DFT results

HSE06 run on beta-Ga2O3 (C2/m), vacancy of Ga, charge -2, spin 1/2, on the Ga site with 4 O at a mean 1.84 Å, about Cs symmetry, nucleus: O with 4 Ga at 1.87 to 2.10 Å, 2.72 Å from the atom with the most spin, mean of 2 alike (remark: the state is in doubt) finished: a_iso(¹⁷O) = -4.24 MHz, axial component of the ¹⁷O hyperfine tensor, (A∥ − A_iso)/2 = -4.94 MHz, ¹⁷O quadrupole coupling constant = -2.33 MHz, asymmetry parameter η = 0.33, integrated spin magnetization in the atom's Voronoi volume = 0.025 electrons, PAW-sphere s spin population of the atom = 0.001 electrons
r2SCAN on HSE06 geometries run on alpha-quartz silica (#154), tin–vacancy defect pair (Sn_Si–Vac_O), charge +1, spin 1/2, about C1 symmetry, nucleus: O with 1 Si at 1.60 Å and 1 Sn at 1.93 Å, 1.93 Å from the atom with the most spin (remark: this charge is never the stable one; in a test radical the isotropic part was over 25% off the all-electron value) finished: a_iso(¹⁷O) = -63.9 MHz, axial component of the ¹⁷O hyperfine tensor, (A∥ − A_iso)/2 = -12.0 MHz
PBEsol on HSE06 geometries run on monoclinic hafnium oxide (#14), aluminum–hydrogen defect pair (Al_Hf–H_i), charge -1, spin 1/2, about C1 symmetry, nucleus: O with 4 Hf at 2.13 to 2.24 Å, 3.87 Å from the atom with the most spin (remark: this charge is never the stable one) finished: a_iso(¹⁷O) = -0.44 MHz, axial component of the ¹⁷O hyperfine tensor, (A∥ − A_iso)/2 = -3.43 MHz, ¹⁷O quadrupole coupling constant = -0.80 MHz, integrated spin magnetization in the atom's Voronoi volume = 0.043 electrons
HSE06 run on IGZO (#10), gallium–zinc defect pair (Ga_Zn–Zn_Ga), Ga and Zn ordered in rows, charge +1, spin 1/2, about C1 symmetry, nucleus: O with 1 Zn at 1.97 Å and 3 In at 2.17 to 2.19 Å, 2.92 Å from the atom with the most spin finished: a_iso(¹⁷O) = -3.74 MHz, axial component of the ¹⁷O hyperfine tensor, (A∥ − A_iso)/2 = -5.68 MHz, ¹⁷O quadrupole coupling constant = -0.76 MHz, asymmetry parameter η = 0.62, integrated spin magnetization in the atom's Voronoi volume = 0.030 electrons, PAW-sphere s spin population of the atom = 0.001 electrons
PBEsol on HSE06 geometries run on wurtzite ZnO (P63mc), Ga on Zn's site next to a vacancy of Zn, charge +1, spin 1, about Cs symmetry, nucleus: O with 4 Zn at 1.96 to 1.98 Å, 3.02 Å from the atom with the most spin, mean of 2 alike finished: a_iso(¹⁷O) = -0.40 MHz, axial component of the ¹⁷O hyperfine tensor, (A∥ − A_iso)/2 = -3.10 MHz, ¹⁷O quadrupole coupling constant = -0.56 MHz, integrated spin magnetization in the atom's Voronoi volume = 0.042 electrons
PBEsol on HSE06 geometries run on cubic indium oxide, fluorine–nitrogen defect pair (F_O–N_O), charge +1, spin 1/2, about C1 symmetry, nucleus: O with 4 In at 2.11 to 2.26 Å, 2.91 Å from the atom with the most spin finished: a_iso(¹⁷O) = -4.48 MHz, axial component of the ¹⁷O hyperfine tensor, (A∥ − A_iso)/2 = -8.93 MHz, ¹⁷O quadrupole coupling constant = -2.45 MHz, integrated spin magnetization in the atom's Voronoi volume = 0.051 electrons
r2SCAN on HSE06 geometries run on hafnon (hafnium silicate), vacancy–vacancy defect pair (Vac_O–Vac_Si), charge -3, spin 1/2, about Cs symmetry, nucleus: O with 1 Si at 1.62 Å and 2 Hf at 2.14 to 2.24 Å, 2.14 Å from the atom with the most spin (remark: in a test radical the isotropic part was over 25% off the all-electron value) finished: a_iso(¹⁷O) = -39.0 MHz, axial component of the ¹⁷O hyperfine tensor, (A∥ − A_iso)/2 = -1.73 MHz
DD-PBE0 on HSE06 geometries run on θ-alumina, aluminum vacancy defect (Vac_Al), charge +2, spin 3/2, on the Al site with 4 O at a mean 1.77 Å, about C1 symmetry, nucleus: O with 1 O at 1.32 Å and 2 Al at 1.92 to 2.10 Å, 5.35 Å from the atom with the most spin (remark: a lower, rearranged state exists; the state is in doubt; the ground state is unsure) finished: a_iso(¹⁷O) = -12.4 MHz, axial component of the ¹⁷O hyperfine tensor, (A∥ − A_iso)/2 = -18.7 MHz, ¹⁷O quadrupole coupling constant = -14.8 MHz, integrated spin magnetization in the atom's Voronoi volume = 0.297 electrons